DFT results

InP(110) clean surface, neutral C atom on P's site, 1.47 nm² surface cell; r2SCAN+rVV10; average carbon–host bond length in the first atomic layer of the surface: 2.18 Å; avg. C-host bond length (C in atomic layer 2): 2.21 Å; mean C–host bond length d_avg at a site in the third atomic layer: 2.22 Å; mean C-host bond length, fourth atomic layer: 2.21 Å; mean bond length ⟨d(C–host)⟩ for C at a site in the 6th atomic layer: 2.21 Å